CdBiO2Br(100) slab in I4mm, against: water by band alignment (HSE06, as a correction to r2SCAN+rVV10) -> HER driving force of conduction-band electrons at pH 7 from HSE06 0.93 eV, band-edge overpotential for oxygen evolution χ(O₂) at pH 7 (HSE06) 0.53 eV, min(HER margin, OER margin) at pH = 7 from HSE06 0.53 eV
Ir2NaAs2 in I4/mmm by r2SCAN -> magnetic moment 0.00 μB/atom
Sn2CdNp in P4/mmm by r2SCAN -> theoretical density 9.72 g/cm³, E_coh 3.33 eV/atom, D(EF) 0.511 per eV per atom
Pr4Ir6Ge10H in P1, no spin by r2SCAN -> theoretical density 10.77 g/cm³, D(EF) 0.362 per eV per atom
yttrium oxyselenide (Y2O2Se) in P-3m1 by evGW0 -> calculated Eg 4.06 eV
Pd(100) surface kept at 310 K and dosed with copper at 0.05 ML/s by PBE barriers and bonds in kinetic Monte Carlo -> log10 of the island density in cm⁻² 13.29, fraction of the seed layer still exposed at 1 ML 0.507 %
wurtzite gallium arsenide by r2SCAN -> magnetic moment 0.00 μB/atom
Ge solute in (001)-oriented Si (−1.5% strain) in contact with As at Δμ = −0.13 eV by our DFT code (LDA) -> specific surface energy 0.501 J m⁻², chemical potential Δμ at clearing -0.950 eV, average surface stress 1.88 N/m, distance to the nearest phase boundary 0.82 eV, E_segr -0.00457 eV
LuLi3I6 in C2/m by r2SCAN+rVV10 -> theoretical density 4.88 g/cm³, decomposition energy ΔEd (compound minus competing phases) 18 meV/atom, E_coh 3.22 eV/atom
rock-salt tin selenide by r2SCAN+rVV10 -> theoretical density 6.12 g/cm³, decomposition energy ΔEd (compound minus competing phases) 41 meV/atom, E_coh 3.52 eV/atom, D(EF) 0.01 per eV per atom; vs observed: SnSe (Pnma): cohesive energy = 619 kJ/mol, or 3.21 eV per atom (heats of formation); SnSe (orthorhombic distorted rock salt, Pnma): density = 6.18 g/cm³ (300 K)
H–Si–NH–Si–Br dimers at +0.5% strain by r2SCAN ΔSCF with a full core hole -> Si 2p XPS shift of the left-hand atom 0.62 eV, shift in 2p binding energy of the Si atom on the right 1.42 eV
MgKP in P4/nmm, H_i by the study of a defect (r2SCAN+rVV10, against HSE06's band edges) -> E_form (mid-gap Fermi level, growth conditions favoring the defect) 1.58 eV
4H polytype of SiC containing 10^17.8 Al dopant atoms/cm³ after 1500 °C growth in a 10^−1 bar hydrogen ambient with anion share 1 followed by annealing at 1200 °C by VASP (PBEsol with hybrid band edges) (remark: hydrogen from H2 or its compound with the anion, whichever gives it the lower chemical potential) -> common logarithm of the number of holes per cubic centimeter 15.75, acceptor level above the valence band maximum 0.354 eV, common logarithm of the compensating charge per cubic centimetre 12.69, dopant supersaturation -0.943 eV
GaRhF6 in R-3 by HSE06 -> magnetic moment 0.00 μB/atom
Al5As4P in Cmc2_1, H_i by the study of a defect (r2SCAN, against HSE06's band edges) -> E_form (mid-gap Fermi level, growth conditions favoring the defect) 1.78 eV
ZnTe, doped with 10^16.8 cm⁻³ Li, grown at 600 °C with anion share 0.98 by our DFT code (r2SCAN) -> common logarithm of the number of holes per cubic centimeter 18.35, dopant supersaturation -0.854 eV